tetragonal Cu2NiPS4 (space group I-4, no. 82) by r2SCAN meta-GGA -> number of 3d electrons per copper atom in filled states 9.7, DOS-weighted average of E − E_VBM over occupied Cu 3d states -2.59 eV, number of 3d electrons per nickel atom in filled states 8.8, DOS-weighted average of E − E_VBM over occupied Ni 3d states -1.94 eV, number of 3p electrons per phosphorus atom in filled states 2.9, number of 3p electrons per sulfur atom in filled states 4.6
LaRhIrO6 (space group P-31c) by r2SCAN meta-GGA -> number of 5d electrons per iridium atom in filled states 6.3, DOS-weighted average of E − E_VBM over occupied Ir 5d states -4.56 eV, number of 2p electrons per oxygen atom in filled states 4.8, DOS-weighted average of E − E_VBM over occupied O 2p states -3.88 eV